Computed values

## CH3CH(CH3)NCCH3* on Al-terminated Ni2Al3(10-11)
rev-vdW-DF2 results
smallest bond length between C of the adsorbate and Al of the surface: 2.01 angstrom
smallest bond length between N of the adsorbate and Al of the surface: 1.96 angstrom
longest C-C bond length in the adsorbate: 1.53 angstrom
maximum C–N bond distance in the adsorbate: 1.52 angstrom

## H/Ge(001)-(2×1), H-covered everywhere but the reaction site, reaction SnH3* + H* → SnH2* + H2(g) (elimination from an adsorbed fragment; the group's H leaves with the other site's H) at neighbouring atoms of two dimers in one row (Ge-SnH3 and Ge-H), 2.56 nm² cell
RPBE//r2SCAN+rVV10 results
remark: not checked against measurements
E_act: 1.59 eV
barrier for the back reaction of the adsorbed products: 1.29 eV

## Hf1 O4 Zr1 (Pc, monoclinic), Ta-vacancy pair (Ta_Hf–Vac_O), polar orthorhombic phase, Hf and Zr in alternate (001) planes, charge -2, spin 1/2, on the O site with 1 Hf and 2 Zr at a mean 2.11 Å, about C1 symmetry, nucleus: Zr with 6 O at 2.16 to 2.46 Å and 1 Ta at 2.83 Å, 2.83 Å from the atom with the most spin
DD-PBE0 on HSE06 geometries results
net unpaired spin inside the atomic Voronoi polyhedron: 0.081 electrons

## baddeleyite (ZrO2), Ca-vacancy pair (Ca_Zr–Vac_O), charge -1, spin 1/2, on the O site with 3 Zr at a mean 2.09 Å, about C1 symmetry, nucleus: Zr with 6 O at 2.04 to 2.26 Å, with the most spin
r2SCAN on HSE06 geometries results
remark: not checked against measurements
⁹¹Zr quadrupole coupling constant C_Q: -49.5 MHz

## In2O3 in the amorphous phase, O atom (bonded to 3 In; 3.00 Å from the defect) at an O vacancy (charge 0; the missing O was bonded to 3 In; nearest metals In at 1.8 Å, In at 2.0 Å, In at 2.6 Å, In at 3.5 Å and In at 3.8 Å)
HSE06 on r2SCAN geometries results
remark: such values missed their lab check; a learned potential made the glass; the structure isn't a minimum in HSE06
C_Q (e²qQ/h) of ¹⁷O: 5.83 MHz

## α-quartz SiO2 (P3221, trigonal), B-Cu pair (B_Si–Cu_i), net spin 1 μB at charge -1 and 0 μB at charge -2, in a metastable form at charge -1
r²SCAN results
remark: it has rearranged away from the named sites; one charge is never the lowest (negative U); such barriers missed their lab check, and real ones can be far lower
electron capture barrier E_b (classical, CCD, initial charge state q = -1): 0.82 eV
E_b (Marcus), electron capture, q = -1: 0.56 eV
activation barrier for capture of a hole at charge -2, Marcus model: 1.94 eV

## a Si vacancy near the interface of Si3N4 on Si(111), 0.7 Å into the Si from interface 1, at a site bonded to 1 N + 3 Si
HISS results
remark: one site in one model; shallow levels aren't counted; a nearby site is lower; a lower state of another sort isn't counted; the defect moves or rebonds away from this site; includes a wider rearrangement of the stack
energetically favored charge state with E_F at the VBM of silicon: 2 e
q at E_F = E_CBM of Si: -1 e

## Ir (Fm-3m, cubic), (111) cleavage with B occupying interstitial sites on the fracture plane, 3.91 B per nm² or 1 per 4 primitive cells of the plane, neutral cell, cut between atomic planes 2.22 Å apart, with B on the relaxed surface after cleaving
r²SCAN results
B Bader charge: 0.52 e
shortest boron-iridium distance: 2.006 angstrom
signed perpendicular distance Δz of B above the outermost atom of the host: 1.17 angstrom

## polar orthorhombic (Pca21) Hf0.5Zr0.5O2 with Sc on 3.12% of the cation sites and F on 1.56% of the anion sites, stress-free, one quasi-random Zr16Hf15ScO63F cell, uniform polarization reversal with the polar and spacer layers swapping roles
HSE06 on r2SCAN+rVV10 geometries results
remark: not checked against measurements; may be too low, as this method's own top may lie elsewhere; another path to the same state is lower
polarisation switching barrier: 55.4 meV per formula unit

## gaseous Zn(NH2)2, name: diamidozinc
G0W0@ωB97X-D3(BJ)//ωB97X-D3(BJ) results
remark: not checked against measurements
binding energy of the occupied level numbered 2 from the HOMO, degenerate sets counted once: 12.5 eV
binding energy of the occupied level numbered 3 from the HOMO, degenerate sets counted once: 13.0 eV
binding energy of the occupied level numbered 4 from the HOMO, degenerate sets counted once: 15.5 eV
binding energy of the occupied level numbered 5 from the HOMO, degenerate sets counted once: 17.1 eV
binding energy of the occupied level numbered 6 from the HOMO, degenerate sets counted once: 17.3 eV
binding energy of the occupied level numbered 7 from the HOMO, degenerate sets counted once: 25.7 eV

## amorphous GaZnO_x (Ga/Zn = 1/5), Zn atom (bonded to 4 O at 1.96 to 1.99 Å), defect-free, quenched sample 3
r2SCAN with semicore states results
remark: such values missed their lab check; a learned potential made the glass
⁶⁷Zn C_Q: 31.9 MHz

## bare monoclinic HfO2(-111), surface Hf atom (bonded to 6 O, and to O of the adsorbate; 1.1 Å below the adsorbate-free surface's top heavy atom; one of 3 alike) beside intact adsorbed W(CO)6, coverage 0.76 per nm²
r2SCAN ΔSCF on r2SCAN+rVV10 geometries results
remark: its lab check passed, but had no case like this; its calibration, in a metal, may not carry over; less sure for a transition metal in a compound
E_B(Hf 4f7/2) (adsorbate-free surface E_vac = 0, calibrated to one experimental line): 21.75 eV

## reaction Ru(CH2CHCHCH2)(PhEt)* → Ru(CH2CHCHCH)(PhEt)* + H* on Ru(10-15) precovered with 11.8 H per nm², 1.69 nm² cell, PhEt: ethylbenzene
r2SCAN+rVV10//rev-vdW-DF2 results
remark: the same calculation in rev-vdW-DF2 missed its lab check on clean surfaces' barriers; the barrier may be too low, as DFT didn't follow the whole path; it binds differently on the clean surface
change in apparent activation energy relative to the clean surface, both measured from the gas phase: 1.49 eV

## GaN(10-10), with one OH on each top Ga and one H on each top N, after adsorbing 2.0 HF per nm², reaction HF(g) → HF(surface, split or whole), 0.99 nm² cell
r2SCAN+rVV10 results
remark: not checked against measurements; a rebuilt layer, which a real surface needn't reach
average reaction energy from zero to this coverage: -1.15 eV
average reaction energy from 1.0 per nm² to this coverage: -1.10 eV

## alpha-Al2O3 (R-3c, rhombohedral), C-vacancy pair (C_Al–Vac_O), net spin 2 μB at charge -1 and 1 μB at charge -2
HSE06 results
remark: the same atoms are lower as another defect; it has rearranged away from the named sites; such energies were too low in their lab check
E_em for electron capture at q = -1 (vertical, if radiative): 1.71 eV
vertical photoionization energy for electron emission from charge state -2: 5.26 eV
vertical emission energy for recombination of a valence band hole with the defect in charge state -2: 2.85 eV
vertical photoionisation energy for hole release from charge state -1: 6.41 eV

## amorphous In-Zn oxide (In:Zn = 1:1), Zn atom (bonded to 4 O; 3.52 Å from the defect) at an O vacancy with one H 4.6 Å away (charge -1; as H on metal; the missing O was bonded to 3 In and 1 Zn; the metals nearest to the vacant site are In at 1.7 Å, In at 2.3 Å, In at 2.5 Å, In at 2.5 Å and Zn at 3.5 Å)
r²SCAN results
remark: not checked against measurements; a learned potential made the glass; it may ionize in a larger cell; metals trap two of the electrons, and in HSE06 such forms are almost never as stable as charge +1; without the cell's charged background, about 0.2 eV higher per unit of positive charge; with the core hole its sign may differ
initial-state Zn 1s core-level shift (CLS) from the mean Zn binding energy in the defect-free film: 0.05 eV
initial-state contribution to the Zn 1s binding energy shift, referenced to the same atom with no defect present: 0.08 eV